DFT results

According to r2SCAN+rVV10, P-3m1 Ag2F(01-11) on I4/mcm CsN3(112) (remark: this method failed a lab check: work of separation) has a work of separation (WoS) of 0.59 J/m^2.
According to r2SCAN+rVV10, an I-4 ZnAl2Te4 (100)/I-42d CuInSe2 (110) junction has a work of separation (WoS) of 0.16 J/m^2, a d_min (film–substrate) of 3.07 Å and an interface dipole potential step ΔV of -0.50 eV.